Calculated properties

[r2SCAN+rVV10] ScAl3 (100) grown on rhombohedral InSe (0001): shortest distance across = 2.61 Å, interface dipole = -1.02 eV
[r2SCAN+rVV10] Pm-3m Ti3InN(100) on F-43m GaP(110): shortest distance across = 2.41 Å, interface dipole = -1.14 eV
[r2SCAN+rVV10] Ag (111) grown on BeP2 (110): shortest distance across = 2.39 Å, interface dipole = -0.76 eV
[r2SCAN+rVV10] Ni3S2 (10-11) grown on BiInO3 (110): shortest distance across = 1.94 Å, interface dipole = 1.05 eV
[r2SCAN+rVV10] Ti5Si3 (10-10) grown on Bi12GeO20 (110): shortest distance across = 1.86 Å, interface dipole = -0.10 eV
[r2SCAN+rVV10] Fd-3m Bi2Ru2O7(111) on Pmn21 Ag3PS4(010): shortest distance across = 2.24 Å, interface dipole = -0.91 eV
[r2SCAN+rVV10] Fd-3m ZrMo2(110) on Fm-3m Cs2SnCl6(110): shortest distance across = 2.44 Å, interface dipole = -0.40 eV
[r2SCAN+rVV10] Fm-3m Al(110) on F-43m AlP(110): shortest distance across = 2.34 Å, interface dipole = -0.43 eV
[r2SCAN+rVV10] ScPd3 (111) grown on Cs2O (0001): shortest distance across = 3.39 Å, interface dipole = 2.92 eV
[r2SCAN+rVV10] hexagonal C (0001) grown on Ta2O5 (100): shortest distance across = 2.83 Å, interface dipole = -0.41 eV
[r2SCAN+rVV10] FeAl6 (001) grown on In4Sn3O12 (001): shortest distance across = 1.74 Å, interface dipole = -0.22 eV
[r2SCAN+rVV10] Ta2C (0001) grown on ZnSnP2 (101): shortest distance across = 2.47 Å, interface dipole = 0.18 eV
[r2SCAN+rVV10] fcc Co (100) grown on t-ZrO2 (001): shortest distance across = 2.03 Å, interface dipole = -0.16 eV
[r2SCAN+rVV10] NbP (101) grown on BiInO3 (010): shortest distance across = 1.68 Å, interface dipole = 0.47 eV
[r2SCAN+rVV10] Zr3Ge (110) grown on LiZnP (110): shortest distance across = 2.62 Å, interface dipole = 0.70 eV
[r2SCAN+rVV10] SrGa4 (112) grown on InGaAs2 (100) [zincblende (110)]: shortest distance across = 2.51 Å, interface dipole = -0.72 eV